Within HSE06 on r2SCAN geometries, cubic SrTiO3 (Pm-3m) with Y on 12.5% of the Sr sites (2.1×10²¹ cm⁻³) (periodic array of neutral dopants, at the undoped r2SCAN lattice, no spin-orbit coupling) (remark: not checked against measurements) is found to have a calculated undoped host band gap of 3.307 eV.
Ge-doped GaP (F-43m, 6.25% of P sites substituted, 1.5×10²¹ cm⁻³) (neutral dopants on a regular lattice, r2SCAN cell of the dopant-free crystal, SOC off) was studied in LAK on r2SCAN geometries (remark: not checked against measurements), where its calculated undoped host band gap equals 2.241 eV.
Within TASK on r2SCAN geometries, AlAs:O (F-43m, N_O = 3.4×10²⁰ cm⁻³, 1.56% of As sites) (periodically repeated neutral impurity with 3m point symmetry, at the pure host's r2SCAN lattice constants, SOC not included) (remark: not checked against measurements) is found to have a calculated undoped host band gap of 2.451 eV.
cubic BN (F-43m) containing 1.3×10²¹ cm⁻³ substitutional Mg on B sites (1.56% site fraction) (neutral dopants on a regular lattice, r2SCAN cell of the dopant-free crystal, SOC off) was studied in LAK on r2SCAN geometries (remark: not checked against measurements), where its calculated undoped host band gap equals 5.527 eV.
InAs:Ca (F-43m, N_Ca = 5.6×10²⁰ cm⁻³, 3.12% of In sites) (without spin-orbit coupling, r2SCAN+rVV10 cell size and shape kept as before doping, periodically spaced neutral dopants) was studied in LAK on r2SCAN geometries (remark: not checked against measurements), where its calculated undoped host band gap equals 0.588 eV.
thallium-doped R3m InGaZnO₄ with a dopant concentration of 3.1×10²¹ cm⁻³ (25% of the zinc sites) (periodically doped crystal, Ga and Zn segregated by layer, neutral dopants, cell held at the pristine r2SCAN size and shape, no spin-orbit interaction) was studied in LAK on r2SCAN geometries (remark: not checked against measurements), where its calculated undoped host band gap equals 1.981 eV.
Within r2SCAN meta-GGA, wurtzite CdS (P63mc) with In on 6.25% of the Cd sites (1.2×10²¹ cm⁻³) (periodic array of neutral dopants, at the undoped r2SCAN+rVV10 lattice, no spin-orbit coupling) (remark: not checked against measurements) is found to have a calculated undoped host band gap of 1.659 eV.
heavily O-doped 4H-SiC (P6_3mc) with 6.25% substitution on the Si sublattice (3.0×10²¹ cm⁻³) (dopants: neutral and periodic, site: quasi-cubic, neighbors: 4 C, lattice: undoped r2SCAN, site symmetry: m, SOC: off) was studied in HSE06 on r2SCAN geometries (remark: not checked against measurements), where its calculated undoped host band gap equals 3.137 eV.